Calculated properties

SrCaCdGa (space group F-43m) / LDA (remark: without LO-TO splitting) / highest phonon wavenumber at q = 0 (without LO–TO splitting) 161 cm-1
Au2SbAsS4 (space group P1), (010) plane strained biaxially by -3% / PBEsol (remark: without LO-TO splitting) / highest phonon wavenumber at q = 0 (without LO–TO splitting) 403 cm-1
CSi9 (space group I-4) / GFN1-xTB (tight binding) (remark: without LO-TO splitting) / highest phonon wavenumber at q = 0 (without LO–TO splitting) 522 cm-1
MgCo2In (space group Fm-3m) / PBEsol (remark: without LO-TO splitting) / highest phonon wavenumber at q = 0 (without LO–TO splitting) 308 cm-1
Ti2CdN (space group Cmcm), at the lattice parameters of Zr2CdN / PET-OMat-S (machine-learned potential) (remark: without LO-TO splitting) / highest phonon wavenumber at q = 0 (without LO–TO splitting) 474 cm-1
Cu2InGaSe2S2 (space group Fmm2) / r²SCAN (remark: without LO-TO splitting) / highest phonon wavenumber at q = 0 (without LO–TO splitting) 329 cm-1
Rh2MnAl (space group P4/mmm) / HSE06 (remark: without LO-TO splitting) / highest phonon wavenumber at q = 0 (without LO–TO splitting) 295 cm-1
CrPb2 (space group P6422) / PBEsol (remark: without LO-TO splitting) / highest phonon wavenumber at q = 0 (without LO–TO splitting) 107 cm-1